{"compound": "low-density amorphous InGaZnO4 (5.24 g/cm³) with one O atom replaced by N", "system": "O site, first coordination shell in the undefected structure: 2 Ga (1.81, 1.86 Å) + 1 Zn (2.00 Å)", "method": "DFT-r2SCAN", "remark": "a learned potential made the glass; not checked against measurements, and a related check on crystals missed; the RPA puts such levels lower in energy; one site in one model; includes a lasting rearrangement of the glass; in a larger cell the conduction band may take its electrons", "transition level (+/−) below E_c [eV]": 0.66}